compound  system  theory  remark  result
a regular Si-Si bond near the interface of SiO2 on Si0.5Ge0.5(001) strained to Si  1.6 Å into the Si0.5Ge0.5 from interface 1, total charge 0, reaction: Si-Si + H2 → Si-H + H-Si  HISS  one path at one site in one model; not checked against measurements  reverse barrier 1.91 eV
β-Si₃N₄(0001) with 6.0 surface NH₂ and 6.0 surface NH species per square nanometre  reaction N-H* + N-Si(SiCl3)Cl2* → (N)2Si(SiCl3)Cl* + HCl (later ligand exchange; following N-H* + Si2Cl6 → N-Si(SiCl3)Cl2* + HCl; the grafted Si is bonded to one NH of the surface; SiCl3 = trichlorosilyl), 1.50 nm² simulation cell  ωB97M-V//r2SCAN+rVV10  r2SCAN+rVV10 missed its lab check on barriers; may be largely strain; other bonds change too; the saddle may be that of another motion  reverse barrier (from the adsorbed products) 0.76 eV; overall barrier (largest rise from any state to a later one, desorption included) 1.78 eV
carbon dangling bond with three silicon back bonds near the interface between SiO₂ and the polar surfaces of 4H-SiC  0.8 Å into the 4H-SiC from interface 2, the C face, (000-1), of 4H-SiC against SiO2, total charge 0, reaction: C• + H2 → C-H + H  RPBE  one path at one site in one model; the H2 is bound to the site; the released atom ends up bonded, not free; no saddle lies above both ends; the same calculation in HSE06 missed its lab check  reverse barrier 0.91 eV
a Si dangling bond (backed by three Si) near the interface of SiO2 on Si0.75Ge0.25(001) strained to Si  0.8 Å into the Si0.75Ge0.25 from interface 2, total charge 0, reaction: Si• + H2 → Si-H + H  RPBE  one path at one site in one model; the released atom ends up bonded, not free; an end point may not be fully relaxed; the path dips below its end; the same calculation in HSE06 missed its lab check  reverse barrier 0.86 eV; reaction energy (final less initial state) 0.20 eV
vacant O site near the boundary between non-crystalline ZrO₂ and non-crystalline Al₂O₃  0.9 Å into the amorphous Al2O3 from interface 1, total charge +1, reaction: H in the O vacancy → the vacancy + H on a nearby anion  HISS  one path at one site in one model; the products have a lower arrangement; not checked against measurements  reverse barrier 0.71 eV; reaction energy (final less initial state) 2.60 eV
a Ge dangling bond (backed by two Ge and one O) near the interface of GeO2 on Ge(001)  0.9 Å into the Ge from interface 1, total charge +1, reaction: Ge-H + H on an anion → bare Ge + H2  HSE06  one path at one site in one model; not checked against measurements  reverse barrier 0.12 eV
vacant O site near the boundary between non-crystalline SiO₂ and non-crystalline InGaZnO₄  2.2 Å into the amorphous InGaZnO4 from interface 2, total charge 0, reaction: the O vacancy + H2 → 2 H on its cations  r2SCAN+rVV10  one path at one site in one model; an end point may not be fully relaxed; the products have a lower arrangement; not checked against measurements  reverse barrier 1.17 eV; reaction energy (final less initial state) -0.29 eV
O vacancy defect near the interface of an amorphous Al₂O₃ film with a β-Ga₂O₃(2̄01) substrate  5.0 Å into the amorphous Al2O3 from interface 1, total charge +1, reaction: H in the O vacancy → the vacancy + H on a nearby anion  r2SCAN  one path at one site in one model; not checked against measurements  reverse barrier 0.51 eV
three-coordinated Ge defect (2 × Ge, 1 × O neighbors) near the interface of Ge(001) with Al₂O₃  0.3 Å into the Ge from interface 2, the lower (001) face of Ge against Al2O3, total charge 0, reaction: Ge• + H2 → Ge-H + H  RPBE  one path at one site in one model; the released atom ends up bonded, not free; an end point may not be fully relaxed; more than one step, with one saddle converged; not checked against measurements  reverse barrier 0.53 eV
a Si dangling bond (backed by three Si) near the interface of HfO2/SiO2 on Si(001) (model 2)  0.6 Å into the Si from interface 1, the upper (001) face of Si against SiO2, total charge 0, reaction: Si• + H2 → Si-H + H  RPBE  one path at one site in one model; the end is hardly a minimum; the products have a lower arrangement; the same calculation in HSE06 missed its lab check  reverse barrier 0.02 eV; reaction energy (final less initial state) 1.25 eV
otherwise H-covered Si(001)-2×1  reaction BH2* + H* → BH* + H2(g) (elimination from an adsorbed fragment; the group's H leaves with the other site's H) at the two atoms of one dimer (Si-BH2 and Si-H), 2.36 nm² cell  rev-vdW-DF2//r2SCAN+rVV10  not checked against measurements; the path's product lies well above the lowest  reverse barrier (from the adsorbed products) 0.58 eV
vacant O site near the boundary between non-crystalline HfO₂ and non-crystalline InGa₃Zn₂O₈  0.7 Å into the amorphous InGa3Zn2O8 from interface 1, total charge 0, reaction: the O vacancy + H2 → 2 H on its cations  r2SCAN+rVV10  one path at one site in one model; an end point may not be fully relaxed; more than one step, with one saddle converged; the products have a lower arrangement; not checked against measurements  reverse barrier 0.40 eV
near-interface regular Zn–O bond, a-HfO₂ on a-InGaZn₄O₇  0.2 Å into the amorphous HfO2 from interface 1, total charge 0, reaction: among the atoms of Zn-O + H2O, a step that breaks O-Hf and O-H and forms Ga-O, Zn-O, Zn-O, O-Hf and O-H  HISS  one path at one site in one model; a more direct path may be much lower; an end point may not be fully relaxed; the products have a lower arrangement; not checked against measurements  reverse barrier 0.34 eV
GaN(0001) (0.75 ML OH + 0.25 ML H₂O, occupying all Ga top sites)  etch step *Ga + *OH + HF(g) → *Ga-F + H2O(g) (HF turning OH into H2O), in-plane supercell area: 1.05 nm2  r2SCAN+rVV10  not checked against measurements; a higher saddle may lie on the way; the polar slab has an unscreened field; the saddle covers only a later part of the step; the saddle covers only part of the step; the surface is metastable, as it has a lower form  reverse barrier (from the adsorbed products) 0.14 eV
α-cristobalite SiO2(101) with 4.9 single silanols per nm²  reaction O-Hf(C5H5)(NMe2)2* + H2 → O-HfH(C5H5)(NMe2)* + HNMe2 (co-reactant's ligand exchange; following O-H* + HfCp(NMe2)3 → O-Hf(C5H5)(NMe2)2* + HNMe2; the grafted Hf is bonded to one O of the surface), 1.63 nm² cell  r2SCAN+rVV10  this method missed its lab check on barriers; a lower path may exist; other bonds change too  reverse barrier (from the adsorbed products) 0.93 eV; overall barrier (largest rise from any state to a later one, desorption included) 1.10 eV
vacant O site near the boundary between non-crystalline Al₂O₃ and non-crystalline InGa₃Zn₂O₈  1.1 Å into the amorphous InGa3Zn2O8 from interface 1, total charge +2, reaction: H in the O vacancy + H on a nearby anion → the vacancy + H2  HISS  one path at one site in one model; not checked against measurements  reverse barrier 0.65 eV